DFT results

We ran RPBE on W impurity diffusion in bulk bcc-Mo (remark: the same calculation in r2SCAN missed its lab check) and found that its activation energy including any defect formation is 4.21 eV.
When grain boundary diffusion of Bi along the Σ5 (310)[001] symmetric tilt grain boundary in fcc Cu is calculated with RPBE (remark: the same calculation in r2SCAN missed its lab check), the activation energy including any defect formation (along [001]) is 1.64 eV, the activation energy including any defect formation (along [1-30]) is 1.80 eV, the activation energy in the easiest direction minus the bulk's is 0.38 eV and the activation energy in the easiest direction minus the bulk's, plus the segregation energy is -1.08 eV.